First-principles data

formula	system	method	remark	result
clean molybdenum (110) surface	reaction GaMe3 → GaMe2* + Me* (GaMe3 = trimethylgallium), at a gas pressure of 10 Pa, in a 1.12 nm² simulation cell	transition-state theory on rev-vdW-DF2//r²SCAN+rVV10	this method missed its lab check on sticking probabilities; a lower, reacted state exists; an upper limit; no saddle was found	log10 of the reaction probability per surface collision at 250 °C 0.0
silylation channel of the gas-phase TiI4 + SiHCl3 reaction leading to Ti(SiCl3)I3 + HI	-	transition-state theory with Eckart tunneling on ωB97M-V//ωB97X-D3(BJ)	not checked against measurements	log10 of the reaction efficiency k/k_coll at 100 °C in the high-pressure limit -31.4; log10 of the reaction efficiency k/k_coll at 200 °C in the high-pressure limit -25.8; log10 of the reaction efficiency k/k_coll at 300 °C in the high-pressure limit -22.1; log10 of the reaction efficiency k/k_coll at 400 °C in the high-pressure limit -19.5
gas-phase protolysis Pt(acac)2 + N2H4 → Pt(NH2NH)(acac) + Hacac	Hacac: acetylacetone (enol), acac: acetylacetonate	transition-state theory with Eckart tunneling on ωB97M-V//ωB97X-D3(BJ)	this method missed its lab check on rates	log10 of the reaction efficiency k/k_coll at 100 °C in the high-pressure limit -15.5; log10 of the reaction efficiency k/k_coll at 200 °C in the high-pressure limit -13.3; log10 of the reaction efficiency k/k_coll at 300 °C in the high-pressure limit -11.8; log10 of the reaction efficiency k/k_coll at 400 °C in the high-pressure limit -10.7
gas-phase reaction MoO2Br2 + Si(CH3)(OSiH3)3 → MoO2(CH3)Br + SiBr(OSiH3)3	second reactant: a molecular model of a methyl; surface modeled: a low-k organosilicate	transition-state theory with Eckart tunneling on ωB97M-V//ωB97X-D3(BJ) (ωB97X-V for some structures)	not checked against measurements; another of the model's groups binds in the highest saddle, which may lie too low	log10 of the reaction efficiency k/k_coll at 100 °C in the high-pressure limit -31.4; log10 of the reaction efficiency k/k_coll at 200 °C in the high-pressure limit -26.3; log10 of the reaction efficiency k/k_coll at 300 °C in the high-pressure limit -23.0; log10 of the reaction efficiency k/k_coll at 400 °C in the high-pressure limit -20.6
clean tungsten (110) surface	reaction Mo(PhEt)2 → C16H19Mo* + H* (by C-H scission; Mo(PhEt)2 = bis(ethylbenzene)molybdenum) at a full inhibitor layer of 3-hexyne (bound by hexyne → C6H9* + ½ H2; 3.4 per nm²), less one molecule per cell,, at a gas pressure of 10 Pa, in a 1.48 nm² simulation cell	transition-state theory on r²SCAN+rVV10	not checked against measurements; a structure isn't fully relaxed; with estimated vibrations	log10 of the reaction probability per surface collision at 250 °C -2.1
vapor-phase conversion of WOCl4 and Si2H6 into WH(O)Cl3 and SiH3SiH2Cl by exchange of ligands	-	transition-state theory with Eckart tunneling on ωB97M-V//ωB97X-D3(BJ)	not checked against measurements; part of the path wasn't followed, so the barrier may be higher	log10 of the reaction efficiency k/k_coll at 100 °C in the high-pressure limit -15.6; log10 of the reaction efficiency k/k_coll at 200 °C in the high-pressure limit -13.4; log10 of the reaction efficiency k/k_coll at 300 °C in the high-pressure limit -12.0; log10 of the reaction efficiency k/k_coll at 400 °C in the high-pressure limit -10.9
the gas-phase abstraction GaF3 + SiH3 → GaF2 + SiH3F	-	transition-state theory with Eckart tunneling on ωB97M-V//ωB97X-D3(BJ)	overstated, as the saddle lies below the reactants	log10 of the reaction efficiency k/k_coll at 100 °C in the high-pressure limit 0.0; log10 of the reaction efficiency k/k_coll at 200 °C in the high-pressure limit -0.2; log10 of the reaction efficiency k/k_coll at 300 °C in the high-pressure limit -0.6; log10 of the reaction efficiency k/k_coll at 400 °C in the high-pressure limit -1.0
gas-phase abstraction Ir(EtCp)(cod) + OH → Ir(cyclo[C(CH2CH2)CHCHCHCH])(cod) + H2O	cod: 1,5-cyclooctadiene	transition-state theory with Eckart tunneling on ωB97M-V//ωB97X-D3(BJ)	not checked against measurements; overstated, as the saddle lies below the reactants	log10 of the reaction efficiency k/k_coll at 100 °C in the high-pressure limit -2.9; log10 of the reaction efficiency k/k_coll at 200 °C in the high-pressure limit -3.2; log10 of the reaction efficiency k/k_coll at 300 °C in the high-pressure limit -3.4; log10 of the reaction efficiency k/k_coll at 400 °C in the high-pressure limit -3.5
pristine Si(100) with tilted dimers in a p(2×2) arrangement	reaction SnCl4 → SnCl3* + Cl*, at a gas pressure of 10 Pa, in a 1.18 nm² simulation cell	transition-state theory on r²SCAN+rVV10	this method missed its lab check on sticking probabilities; a lower, reacted state exists; an upper limit; no saddle was found	log10 of the reaction probability per surface collision at 250 °C 0.0
the gas-phase reaction CoCp(CO)2 + Si(NH2)4 → Co(NH2)(CO)2 + Si(NH2)3(cyclo[CHCHCHCHCH])	second reactant: a molecular model of an amino group; surface modeled: silicon nitride	transition-state theory with Eckart tunneling on ωB97M-V//ωB97X-D3(BJ)	not checked against measurements; another of the model's groups binds in the highest saddle, which may lie too low; needs a change of spin, so may be far slower	log_10(reactive collisions/total collisions) at 100 °C for the triplet path in the high-P limit -26.4; log_10(reactive collisions/total collisions) at 200 °C for the triplet path in the high-P limit -21.8; log_10(reactive collisions/total collisions) at 300 °C for the triplet path in the high-P limit -19.0; log_10(reactive collisions/total collisions) at 400 °C for the triplet path in the high-P limit -17.0
bare TiN(100)	reaction Ru(tmm)(CO)3 → Ru(tmm)(CO)2* + CO* (Ru(tmm)(CO)3 = tricarbonyl(trimethylenemethane)ruthenium) at a full inhibitor layer of CF3COOH (bound by CF3COOH → C2O2F3* + ½ H2; 5.6 per nm²), 1.78 nm² cell, gas at 10 Pa	transition-state theory on rev-vdW-DF2//r²SCAN+rVV10	not checked against measurements; from a constrained structure, not a true saddle; with estimated vibrations	log10 of the reaction probability per surface collision at 250 °C -63.9
clean tantalum (110) surface	reaction BuSH → SBu* + H* (by S-H scission; BuSH = butanethiol), at a gas pressure of 10 Pa, in a 1.23 nm² simulation cell	transition-state theory on r²SCAN+rVV10	this method missed its lab check on sticking probabilities; an upper limit; no saddle was found	log10 of the reaction probability per surface collision at 250 °C 0.0
Al(CH3)2Cl + HCOOH → Al(HCOO)(CH3)2 + HCl (gas-phase protonolysis)	-	transition-state theory with Eckart tunneling on ωB97M-V//ωB97X-D3(BJ)	this method missed its lab check on rates; overstated, as the saddle lies below the reactants	log10 of the reaction efficiency k/k_coll at 100 °C in the high-pressure limit -2.5; log10 of the reaction efficiency k/k_coll at 200 °C in the high-pressure limit -3.0; log10 of the reaction efficiency k/k_coll at 300 °C in the high-pressure limit -3.3; log10 of the reaction efficiency k/k_coll at 400 °C in the high-pressure limit -3.4
bare Ru(0001)	reaction ethanedithiol → C2H5S2* + H* (by S-H scission; ethanedithiol = 1,2-ethanedithiol), 1.01 nm² cell, gas at 10 Pa	transition-state theory on optB88-vdW//r²SCAN+rVV10	r2SCAN+rVV10 missed its lab check on sticking probabilities; an upper limit; no saddle was found	log10 of the reaction probability per surface collision at 250 °C 0.0
gas-phase reaction Si(CH3)2(N(CH3)2)2 + cyclo[OSiH2OSiH2OSiH2] → Si(CH3)2(N(CH3)2)(OSiH2OSiH2OSiH2N(CH3)2)	second reactant: a molecular model of a siloxane ring of three Si; surface modeled: silica	transition-state theory with Eckart tunneling on ωB97M-V//ωB97X-D3(BJ)	not checked against measurements	log10 of the reaction efficiency k/k_coll at 100 °C in the high-pressure limit -16.6; log10 of the reaction efficiency k/k_coll at 200 °C in the high-pressure limit -14.8; log10 of the reaction efficiency k/k_coll at 300 °C in the high-pressure limit -13.6; log10 of the reaction efficiency k/k_coll at 400 °C in the high-pressure limit -12.7
SiHCl3 + HN(CH3)2 → SiCl3N(CH3)2 + H2 (gas-phase protonolysis)	-	transition-state theory with Eckart tunneling on ωB97M-V//ωB97X-D3(BJ)	this method missed its lab check on rates	log10 of the reaction efficiency k/k_coll at 100 °C in the high-pressure limit -21.9; log10 of the reaction efficiency k/k_coll at 200 °C in the high-pressure limit -18.6; log10 of the reaction efficiency k/k_coll at 300 °C in the high-pressure limit -16.4; log10 of the reaction efficiency k/k_coll at 400 °C in the high-pressure limit -14.7
the gas-phase reaction Ru(C2H5)Cp(CO)2 + cyclo[NHSiH2NHSiH2] → Ru(NHSiH2NHSiH2CH2CH3)Cp(CO)2	second reactant: a molecular model of a silazane ring of two Si; surface modeled: silicon nitride	transition-state theory with Eckart tunneling on ωB97M-V//ωB97X-D3(BJ)	not checked against measurements; a structure keeps a stray imaginary mode	log10 of the reaction efficiency k/k_coll at 100 °C in the high-pressure limit -36.6; log10 of the reaction efficiency k/k_coll at 200 °C in the high-pressure limit -30.2; log10 of the reaction efficiency k/k_coll at 300 °C in the high-pressure limit -26.1; log10 of the reaction efficiency k/k_coll at 400 °C in the high-pressure limit -23.2
bimolecular gas-phase O-transfer step from MoO3 + CO to MoO2 + CO2	-	transition-state theory with Eckart tunneling on ωB97M-V//ωB97X-D3(BJ)	this method missed its lab check on rates; in ωB97M-V at 300 °C it's limited by the products' separation, so only an upper bound; part of the path wasn't followed, so the barrier may be higher; needs a change of spin, so may be far slower; overstated, as the saddle lies below the reactants; the pair may be trapped as a complex	log₁₀ reaction probability per collision (100 °C, singlet surface, high-pressure limit) -2.8; log₁₀ reaction probability per collision (200 °C, singlet surface, high-pressure limit) -2.2; log₁₀ reaction probability per collision (300 °C, singlet surface, high-pressure limit) -1.8; log₁₀ reaction probability per collision (400 °C, singlet surface, high-pressure limit) -1.6
gas-phase protolysis Rh(Me-amd)(CO)2 + HCOOH → Rh(HCOO)(CO)2 + HMe-amd	HMe-amd: N,N'-dimethylacetamidine, Me-amd: N,N'-dimethylacetamidinate	transition-state theory with Eckart tunneling on ωB97M-V//ωB97X-D3(BJ)	this method missed its lab check on rates; overstated, as the saddle lies below the reactants	log10 of the reaction efficiency k/k_coll at 100 °C in the high-pressure limit -6.9; log10 of the reaction efficiency k/k_coll at 200 °C in the high-pressure limit -6.8; log10 of the reaction efficiency k/k_coll at 300 °C in the high-pressure limit -6.7; log10 of the reaction efficiency k/k_coll at 400 °C in the high-pressure limit -6.6
gas-phase reaction Si(CH3)3(OCH3) + C6H5OH → Si(CH3)3(OC6H5) + CH3OH	second reactant: a molecular model of a phenolic hydroxyl; surface modeled: an oxidised carbon mask, or a resist	transition-state theory with Eckart tunneling on ωB97M-V//ωB97X-D3(BJ)	not checked against measurements	log10 of the reaction efficiency k/k_coll at 100 °C in the high-pressure limit -22.6; log10 of the reaction efficiency k/k_coll at 200 °C in the high-pressure limit -19.4; log10 of the reaction efficiency k/k_coll at 300 °C in the high-pressure limit -17.2; log10 of the reaction efficiency k/k_coll at 400 °C in the high-pressure limit -15.7
silylation channel of the gas-phase SiH(CH3)3 + SiH4 reaction leading to CH3Si(CH3)2SiH3 + H2	-	transition-state theory with Eckart tunneling on ωB97M-V//ωB97X-D3(BJ)	not checked against measurements	log10 of the reaction efficiency k/k_coll at 100 °C in the high-pressure limit -46.3; log10 of the reaction efficiency k/k_coll at 200 °C in the high-pressure limit -37.3; log10 of the reaction efficiency k/k_coll at 300 °C in the high-pressure limit -31.3; log10 of the reaction efficiency k/k_coll at 400 °C in the high-pressure limit -27.1
AlH(CH3)2 + H2O2 → Al(CH3)2(OOH) + H2 (gas-phase protonolysis)	-	transition-state theory with Eckart tunneling on ωB97M-V//ωB97X-D3(BJ)	this method missed its lab check on rates; overstated, as the saddle lies below the reactants	log10 of the reaction efficiency k/k_coll at 100 °C in the high-pressure limit -2.3; log10 of the reaction efficiency k/k_coll at 200 °C in the high-pressure limit -2.8; log10 of the reaction efficiency k/k_coll at 300 °C in the high-pressure limit -3.1; log10 of the reaction efficiency k/k_coll at 400 °C in the high-pressure limit -3.4
gas-phase oxidative addition Mo(CH2CHCH2)Cp(CO) + HCl → MoH(CH2CHCH2)CpCl(CO)	-	transition-state theory with Eckart tunneling on ωB97M-V//ωB97X-D3(BJ)	this method missed its lab check on rates; part of the path wasn't followed, so the barrier may be higher; overstated, as the saddle lies below the reactants; may be far slower at low pressure	log10 of the reaction efficiency k/k_coll at 100 °C in the high-pressure limit 0.0; log10 of the reaction efficiency k/k_coll at 200 °C in the high-pressure limit -0.1; log10 of the reaction efficiency k/k_coll at 300 °C in the high-pressure limit -0.4; log10 of the reaction efficiency k/k_coll at 400 °C in the high-pressure limit -0.8
the gas-phase ligand exchange WOCl4 + Al(N(CH3)2)3 → WO(N(CH3)2)Cl3 + Al(N(CH3)2)2Cl	-	transition-state theory with Eckart tunneling on ωB97M-V//ωB97X-D3(BJ)	not checked against measurements; in ωB97M-V at 300 °C it's limited by collisions, so only an upper bound; overstated, as the saddle lies below the reactants	log10 of the reaction efficiency k/k_coll at 100 °C in the high-pressure limit 0.0; log10 of the reaction efficiency k/k_coll at 200 °C in the high-pressure limit 0.0; log10 of the reaction efficiency k/k_coll at 300 °C in the high-pressure limit 0.0; log10 of the reaction efficiency k/k_coll at 400 °C in the high-pressure limit 0.0
reaction HfI4(g) + SiH3N(CH3)2(g) → Hf(N(CH3)2)I3(g) + SiH3I(g) (ligand exchange)	-	transition-state theory with Eckart tunneling on ωB97M-V//ωB97X-D3(BJ)	not checked against measurements	log10 of the reaction efficiency k/k_coll at 100 °C in the high-pressure limit -10.9; log10 of the reaction efficiency k/k_coll at 200 °C in the high-pressure limit -9.9; log10 of the reaction efficiency k/k_coll at 300 °C in the high-pressure limit -9.2; log10 of the reaction efficiency k/k_coll at 400 °C in the high-pressure limit -8.7
gas-phase reaction Al(CH3)3 + cyclo[NHSiH2NHSiH2] → Al(NHSiH2NHSiH2CH3)(CH3)2	second reactant: a molecular model of a silazane ring of two Si; surface modeled: silicon nitride	transition-state theory with Eckart tunneling on ωB97M-V//ωB97X-D3(BJ)	not checked against measurements; a structure keeps a stray imaginary mode; overstated, as the saddle lies below the reactants	log10 of the reaction efficiency k/k_coll at 100 °C in the high-pressure limit -2.8; log10 of the reaction efficiency k/k_coll at 200 °C in the high-pressure limit -3.5; log10 of the reaction efficiency k/k_coll at 300 °C in the high-pressure limit -3.9; log10 of the reaction efficiency k/k_coll at 400 °C in the high-pressure limit -4.2
the gas-phase oxidative addition RhCl(PF3)2 + CH3OH → RhH(CH3O)Cl(PF3)2	-	transition-state theory with Eckart tunneling on ωB97M-V//ωB97X-D3(BJ)	this method missed its lab check on rates; may be far slower at low pressure	log10 of the reaction efficiency k/k_coll at 100 °C in the high-pressure limit -15.8; log10 of the reaction efficiency k/k_coll at 200 °C in the high-pressure limit -13.6; log10 of the reaction efficiency k/k_coll at 300 °C in the high-pressure limit -12.2; log10 of the reaction efficiency k/k_coll at 400 °C in the high-pressure limit -11.1
amorphous Al2O3 with 7.2 OH per nm²	reaction OH* + OctPO3H2 → C8H18O3P* + H2O (OctPO3H2 = octylphosphonic acid), 2.22 nm² cell, gas at 10 Pa	transition-state theory on HSE06-D3(BJ)//r²SCAN+rVV10	r2SCAN+rVV10 missed its lab check on sticking probabilities; no saddle was found; one patch of a glass that a learned potential made; the path is probably at a poor site; the slab has a lower form; with estimated vibrations	log10 of the reaction probability per surface collision at 250 °C 0.0
gas-phase protolysis Ir(acac)(CO)2 + HN(CH3)2 → Ir(N(CH3)2)(CO)2 + Hacac	Hacac: acetylacetone (enol), acac: acetylacetonate	transition-state theory with Eckart tunneling on ωB97M-V//ωB97X-D3(BJ)	this method missed its lab check on rates; a lower saddle may exist	log10 of the reaction efficiency k/k_coll at 100 °C in the high-pressure limit -19.0; log10 of the reaction efficiency k/k_coll at 200 °C in the high-pressure limit -16.1; log10 of the reaction efficiency k/k_coll at 300 °C in the high-pressure limit -14.3; log10 of the reaction efficiency k/k_coll at 400 °C in the high-pressure limit -12.9
gas-phase reaction HCl + cyclo[CH2SiH2CH2SiH2] → CH3SiH2CH2SiH2Cl	second reactant: a molecular model of a carbosilane ring of two Si; surface modeled: a low-k organosilicate	transition-state theory with Eckart tunneling on ωB97M-V//ωB97X-D3(BJ)	not checked against measurements	log10 of the reaction efficiency k/k_coll at 100 °C in the high-pressure limit -19.3; log10 of the reaction efficiency k/k_coll at 200 °C in the high-pressure limit -16.0; log10 of the reaction efficiency k/k_coll at 300 °C in the high-pressure limit -13.8; log10 of the reaction efficiency k/k_coll at 400 °C in the high-pressure limit -12.2
the gas-phase reaction Hf(N(CH3)2)3Cp + HOSiH2OSiH2OH → Hf(OSiH2OSiH2OH)(N(CH3)2)3 + CpH	second reactant: a molecular model of a pair of neighbouring silanols; surface modeled: silica	transition-state theory with Eckart tunneling on ωB97M-V//ωB97X-D3(BJ)	not checked against measurements; a proton relay through the neighboring OH wasn't searched, and can be far lower; another of the model's groups binds in the highest saddle, which may lie too low	log10 of the reaction efficiency k/k_coll at 100 °C in the high-pressure limit -9.6; log10 of the reaction efficiency k/k_coll at 200 °C in the high-pressure limit -9.3; log10 of the reaction efficiency k/k_coll at 300 °C in the high-pressure limit -9.0; log10 of the reaction efficiency k/k_coll at 400 °C in the high-pressure limit -8.8
gas-phase protolysis MoOCl4 + HN(CH3)2 → MoO(N(CH3)2)Cl3 + HCl	-	transition-state theory with Eckart tunneling on ωB97M-V//ωB97X-D3(BJ)	this method missed its lab check on rates	log10 of the reaction efficiency k/k_coll at 100 °C in the high-pressure limit -9.0; log10 of the reaction efficiency k/k_coll at 200 °C in the high-pressure limit -8.3; log10 of the reaction efficiency k/k_coll at 300 °C in the high-pressure limit -7.7; log10 of the reaction efficiency k/k_coll at 400 °C in the high-pressure limit -7.3